At the r²SCAN+rVV10 with HSE06 band edges level, ferroelectric orthorhombic HfO2(110) on tetragonal BaTiO3(110) shows a valence offset (film less substrate) of -0.0278 eV and a conduction offset (film less substrate) of 2.73 eV.

According to r²SCAN+rVV10 with HSE06 band edges, Fm-3m PbF2(110) on F-43m InP(110) has a valence offset (film less substrate) of -2.47 eV and a conduction offset (film less substrate) of 1.58 eV.

According to r²SCAN+rVV10 with HSE06 band edges, Li2PdO2(001) on Zr3GeO8(101) has a valence offset (film less substrate) of 1.13 eV and a conduction offset (film less substrate) of -1.33 eV.

According to r²SCAN+rVV10 with HSE06 band edges, cubic CsPbBr3(110) on WSe2(0001) has a valence offset (film less substrate) of -0.118 eV and a conduction offset (film less substrate) of -0.511 eV.

At the r²SCAN+rVV10 with HSE06 band edges level, DyCl3(010) on Bi2In4S9(100) (remark: 4f levels left out) shows a valence offset (film less substrate) of -1.25 eV and a conduction offset (film less substrate) of 1.23 eV.

At the r²SCAN+rVV10 with HSE06 band edges level, WS2(0001) on As2S3(010) shows a valence offset (film less substrate) of 0.777 eV and a conduction offset (film less substrate) of -0.424 eV.

According to r²SCAN+rVV10 with HSE06 band edges, Pb2OClF(001) on CuGaSe2(101) has a valence offset (film less substrate) of -1.75 eV and a conduction offset (film less substrate) of 0.219 eV.

According to r²SCAN+rVV10 with HSE06 band edges, Y2MoO6(100) on ZnO(11-20) has a valence offset (film less substrate) of -0.0903 eV and a conduction offset (film less substrate) of 0.719 eV.

At the r²SCAN+rVV10 with HSE06 band edges level, InSb(100) on TaON(11-1) shows a valence offset (film less substrate) of 3.04 eV and a conduction offset (film less substrate) of 0.0501 eV.

According to r²SCAN+rVV10 with HSE06 band edges, CdZnTe2(001) [zincblende (100)] on ZnRh2O4(100) has a valence offset (film less substrate) of 0.676 eV and a conduction offset (film less substrate) of -0.728 eV.

At the r²SCAN+rVV10 with HSE06 band edges level, ScAlN2(010) [wurtzite (10-10)] on SnO2(110), lattice match 4 shows a valence offset (film less substrate) of 2.31 eV and a conduction offset (film less substrate) of 3.67 eV.

At the r²SCAN+rVV10 with HSE06 band edges level, Pb2ZrTiO6(100) [perovskite (110)] on GaP(100) shows a valence offset (film less substrate) of -1.42 eV.